[PBE0-D3(BJ)//ωB97X-D3(BJ)] gas-phase ion-pair formation e⁻ + SnMe2(NMe2) → SnMe2⁻ + NMe2⁺ (rearranged) + e⁻ (remark: not checked against measurements): thermochemical threshold energy at 0 K = 6.67 eV
[r2SCAN-D4//ωB97X-D3(BJ)] gas-phase ion-pair formation e⁻ + SeH(OSiMe3) → Se(OSiMe3)⁺ + H⁻ + e⁻ (remark: not checked against measurements): thermochemical threshold energy at 0 K = 10.14 eV
[PBE0-D3(BJ)//ωB97X-D3(BJ)] gas-phase ion-pair formation e⁻ + Se(NMe2)(OH) → Se(OH)⁻ + NMe2⁺ (rearranged) + e⁻ (remark: not checked against measurements): thermochemical threshold energy at 0 K = 6.39 eV
[r2SCAN-D4//ωB97X-D3(BJ)] the gas-phase ion-pair formation e⁻ + YCl3(NMe3) → YCl2(NMe3)⁺ + Cl⁻ + e⁻ (remark: not checked against measurements): thermochemical threshold energy at 0 K = 7.48 eV